First-principles data

| formula | case | functional | remark | result |
|---|---|---|---|---|
| In-Ga-O in the amorphous phase (In:Ga at. ratio 2:1) | O atom (neighbours In at 2.03 Å (which has 5 O), Ga at 2.08 Å (5 O), In at 2.26 Å (6 O), In at 2.33 Å (6 O); 2.65 Å from the defect) at an O vacancy holding one H (charge -1; as H on metal; the missing O was bonded to 2 In and 1 Ga; nearest metals Ga at 1.8 Å, In at 2.0 Å, In at 2.4 Å, In at 3.4 Å and In at 3.5 Å) | LAK on r2SCAN geometries | such values missed their lab check; a learned potential made the glass; it may ionize in a larger cell; metals trap two of the electrons, and in HSE06 such forms are almost never as stable as charge +1; includes a lasting rearrangement of the glass | ¹⁷O NMR quadrupolar coupling parameter C_Q 3.94 MHz; EFG asymmetry parameter η 0.03 |
| amorphous phase of In-Ga-Zn-O with 1:3:2 cation stoichiometry | O atom (bonded to 1 In, 1 Ga and 1 Zn; 2.77 Å from the defect) at an O vacancy with one H 3.9 Å away (charge -1; as H on metal; the missing O was bonded to 1 Ga and 3 Zn; the metals nearest to the vacant site are Ga at 1.6 Å, Zn at 1.6 Å, Ga at 2.0 Å, Ga at 3.2 Å and Ga at 3.3 Å) | r2SCAN | such values missed their lab check; a learned potential made the glass; it may ionize in a larger cell; metals trap two of the electrons, and in HSE06 such forms are almost never as stable as charge +1 | ¹⁷O NMR quadrupolar coupling parameter C_Q 4.01 MHz; EFG asymmetry parameter η 0.28 |
| In-Ga-O in the amorphous phase (In:Ga at. ratio 3:1) | O atom (bonded to 3 In; 3.32 Å from the defect) at an O vacancy holding two H (charge +2; as one H on metal and a hydroxyl; the missing O was bonded to 2 In and 2 Ga; nearest metals Ga at 1.8 Å, In at 2.4 Å, Ga at 2.4 Å, In at 2.4 Å and Ga at 3.4 Å) | r2SCAN | such values missed their lab check; a learned potential made the glass; the sign means little, as η is near 1 | ¹⁷O NMR quadrupolar coupling parameter C_Q 3.84 MHz; EFG asymmetry parameter η 0.93 |
| In-Zn-O in the amorphous phase (In:Zn at. ratio 1:3) | O atom (bonded to 4 In; 3.11 Å from the defect) at interstitial H (charge +1; as a hydroxyl; nearest metals Zn at 2.3 Å, Zn at 2.5 Å, In at 2.8 Å, In at 2.8 Å and In at 3.0 Å) | HSE06 on r2SCAN geometries | such values missed their lab check; a learned potential made the glass; includes a lasting rearrangement of the glass | ¹⁷O NMR quadrupolar coupling parameter C_Q -2.11 MHz |
| amorphous phase of In-Ga-Zn-O with 2:3:1 cation stoichiometry | O atom (bonded to 2 Ga and 1 Zn; 3.16 Å from the defect) at interstitial H (charge +1; as a hydroxyl; nearest metals Zn at 2.5 Å, In at 2.7 Å, Zn at 2.7 Å, In at 2.8 Å and Ga at 3.1 Å) | r2SCAN | such values missed their lab check; a learned potential made the glass; includes a lasting rearrangement of the glass | ¹⁷O NMR quadrupolar coupling parameter C_Q 4.51 MHz; EFG asymmetry parameter η 0.78 |
| Ga-Zn-O in the amorphous phase (Ga:Zn at. ratio 1:5) | O atom (bonded to 1 Ga and 2 Zn; 1.50 Å from the defect) at interstitial H (charge -1; as a hydroxyl; nearest metals Zn at 2.5 Å, Zn at 2.5 Å, Zn at 2.6 Å, Zn at 2.6 Å and Zn at 2.9 Å) | r2SCAN | such values missed their lab check; a learned potential made the glass; it may ionize in a larger cell; metals trap two of the electrons, and in HSE06 such forms are almost never as stable as charge +1; includes a lasting rearrangement of the glass | ¹⁷O NMR quadrupolar coupling parameter C_Q 2.51 MHz; EFG asymmetry parameter η 0.31 |
| amorphous phase of In-Ga-Zn-O with 5:1:3 cation stoichiometry | O atom (bonded to 4 In; 2.88 Å from the defect) at an O vacancy holding one H (charge +1; as H on metal; the missing O was bonded to 4 In; nearest metals In at 2.0 Å, In at 2.0 Å, In at 2.3 Å, In at 3.6 Å and In at 3.6 Å) | HSE06 on r2SCAN geometries | such values missed their lab check; a learned potential made the glass | ¹⁷O NMR quadrupolar coupling parameter C_Q 3.58 MHz |
| amorphous In-Zn oxide (In:Zn = 5:1) | O atom (bonded to 4 In at 2.12 to 2.30 Å), defect-free, quenched sample 7 | r2SCAN with semicore states | such values missed their lab check; a learned potential made the glass | ¹⁷O NMR quadrupolar coupling parameter C_Q -2.26 MHz |
| Ga-Zn-O in the amorphous phase (Ga:Zn at. ratio 1:2) | O atom (bonded to 2 Ga and 1 Zn; to 1 Ga and 2 Zn without the defect; 2.75 Å from the defect) at an O vacancy holding one H (charge +1; as H on metal; the missing O was bonded to 2 Ga and 1 Zn; nearest metals Zn at 1.9 Å, Ga at 2.0 Å, Ga at 2.4 Å, Zn at 3.2 Å and Ga at 3.3 Å) | HSE06 on r2SCAN geometries | such values missed their lab check; a learned potential made the glass | ¹⁷O NMR quadrupolar coupling parameter C_Q -3.42 MHz |
| amorphous phase of In-Ga-Zn-O with 2:1:1 cation stoichiometry | O atom (bonded to 3 Ga; 3.27 Å from the defect) at an O vacancy holding one H (charge -1; as H on metal; the missing O was bonded to 1 In, 1 Ga and 1 Zn; nearest metals Zn at 1.5 Å, Ga at 1.8 Å, In at 2.0 Å, Ga at 2.7 Å and Zn at 3.5 Å) | r2SCAN | such values missed their lab check; a learned potential made the glass; the structure isn't a minimum in HSE06; it may ionize in a larger cell; metals trap two of the electrons, and in HSE06 such forms are almost never as stable as charge +1 | ¹⁷O NMR quadrupolar coupling parameter C_Q 4.12 MHz; EFG asymmetry parameter η 0.05 |
| In-Zn-O in the amorphous phase (In:Zn at. ratio 1:2) | O atom (neighbours Zn at 1.95 Å (which has 4 O), Zn at 2.00 Å (4 O), In at 2.10 Å (5 O), Zn at 2.45 Å (3 O); 3.34 Å from the defect) at an O vacancy (charge 0; the missing O was bonded to 1 In and 2 Zn; nearest metals Zn at 1.6 Å, Zn at 1.6 Å, In at 1.9 Å, Zn at 3.3 Å and Zn at 3.4 Å) | LAK on r2SCAN geometries | such values missed their lab check; a learned potential made the glass | ¹⁷O NMR quadrupolar coupling parameter C_Q -1.09 MHz; EFG asymmetry parameter η 0.66 |
| In-Zn-O in the amorphous phase (In:Zn at. ratio 2:1) | O atom (bonded to 3 In and 1 Zn; 3.03 Å from the defect) at interstitial H (charge -1; as a hydroxyl; nearest metals Zn at 2.1 Å, Zn at 2.4 Å, In at 2.7 Å, In at 2.8 Å and In at 2.9 Å) | LAK on r2SCAN geometries | such values missed their lab check; a learned potential made the glass; it may ionize in a larger cell; metals trap two of the electrons, and in HSE06 such forms are almost never as stable as charge +1 | ¹⁷O NMR quadrupolar coupling parameter C_Q 1.78 MHz |
| amorphous phase of In-Ga-Zn-O with 1:3:6 cation stoichiometry | O atom (bonded to 1 Ga and 3 Zn; 3.08 Å from the defect) at interstitial H (charge -1; as a hydroxyl; nearest metals Ga at 2.3 Å, Zn at 2.3 Å, Zn at 2.6 Å, Zn at 2.7 Å and Zn at 2.8 Å) | LAK on r2SCAN geometries | such values missed their lab check; a learned potential made the glass; metals trap two of the electrons, and in HSE06 such forms are almost never as stable as charge +1 | ¹⁷O NMR quadrupolar coupling parameter C_Q -4.02 MHz |
| amorphous phase of In-Ga-Zn-O with 1:2:1 cation stoichiometry | O atom (bonded to 2 Ga and 1 Zn at 1.82 to 1.93 Å) (the lower in coupling of 2 such), defect-free quenched configuration #7 | r2SCAN with semicore states | such values missed their lab check; a learned potential made the glass | ¹⁷O NMR quadrupolar coupling parameter C_Q 4.81 MHz |
| amorphous In-Ga oxide (In:Ga = 1:5) | O atom (bonded to 1 In and 2 Ga at 1.82 to 2.08 Å) (the lower in coupling of 2 such), defect-free, quenched sample 5 | LAK on r2SCAN geometries | such values missed their lab check; a learned potential made the glass | ¹⁷O NMR quadrupolar coupling parameter C_Q 3.00 MHz |
| amorphous In-Ga-Zn oxide (In:Ga:Zn = 1:4:1) | O atom (bonded to 1 In, 2 Ga and 1 Zn at 1.84 to 2.24 Å), defect-free, quenched sample 4 | r2SCAN with semicore states | such values missed their lab check; a learned potential made the glass | ¹⁷O NMR quadrupolar coupling parameter C_Q 3.05 MHz |